Simulation summary

1. RhGaS (space group Pmn21), -2% uniaxial strain along [010]: PBEsol strain energy 3.548 meV/atom, uniaxial stress σ (positive in tension) -3.550 GPa
2. Zn4SSeTe2 (space group Cm), +3% uniaxial strain along [010]: LDA strain energy 4.973 meV/atom, uniaxial stress σ (positive in tension) 2.208 GPa
3. TaNbAsP (space group Pc), +0.5% biaxial strain in the (010) plane: PBEsol strain energy 1.137 meV/atom, mean in-plane stress σ∥ (positive = tensile) 2.212 GPa
4. zinc-blende CdSe (space group F-43m), -0.8% uniaxial strain along [111]: PBEsol strain energy 0.403 meV/atom, uniaxial stress σ (positive in tension) -0.465 GPa
5. CuPt-ordered Ga2PAs (space group R3m), +1% biaxial strain in the (0001) plane: MS0 strain energy 5.326 meV/atom, mean in-plane stress σ∥ (positive = tensile) 1.689 GPa
6. Zr2N2S (space group P-3m1), -2.4% uniaxial strain along [0001]: PBEsol strain energy 5.579 meV/atom, uniaxial stress σ (positive in tension) -5.155 GPa
7. ScZn2 (space group P6/mmm), -1% biaxial strain in the (0001) plane: PET-OMat-S (machine-learned potential) strain energy 1.842 meV/atom, mean in-plane stress σ∥ (positive = tensile) -1.761 GPa
8. Cd5Hg2S6Se (space group Imm2), -1% uniaxial strain along [100]: PET-OMat-S (machine-learned potential) strain energy 0.377 meV/atom, uniaxial stress σ (positive in tension) -0.464 GPa
9. TiPd7 (space group I4/mmm), +2.4% biaxial strain in the (100) plane, other dimensions held: GFN1-xTB (tight binding) strain energy 16.50 meV/atom, mean in-plane stress σ∥ (positive = tensile) 6.688 GPa
10. InAl3N4 (space group Amm2), +3% biaxial strain in the (001) plane: PET-OMAD-S (machine-learned potential) strain energy 13.41 meV/atom, mean in-plane stress σ∥ (positive = tensile) 6.026 GPa
11. cubic aluminum nitride (space group F-43m), +4.5% uniaxial strain along [001], other dimensions held: PBEsol+D3(BJ) strain energy 18.01 meV/atom, uniaxial stress σ (positive in tension) 12.92 GPa
12. Sr2RuH6 (space group Fm-3m), +3% biaxial strain in the (001) plane: mBEEF strain energy 7.385 meV/atom, mean in-plane stress σ∥ (positive = tensile) 3.287 GPa
13. In3Ga2P4Sb (space group R3m), +1.6% biaxial strain in the (0001) plane: PET-OMAD-S (machine-learned potential) strain energy 4.669 meV/atom, mean in-plane stress σ∥ (positive = tensile) 1.833 GPa
14. CZTS (Cu2ZnSnS4) (space group I-42m), +3% uniaxial strain along [100], other dimensions held: PET-OMat-S (machine-learned potential) strain energy 5.138 meV/atom, uniaxial stress σ (positive in tension) 2.649 GPa
15. rock-salt YN (space group Fm-3m), +1.2% shear strain between [001] and [110]: SG4 strain energy 0.806 meV/atom, stress in shear 1.513 GPa
16. argutite (germanium dioxide), +1.8% shear strain between [001] and [100]: r2SCAN strain energy 1.496 meV/atom, stress in shear 2.849 GPa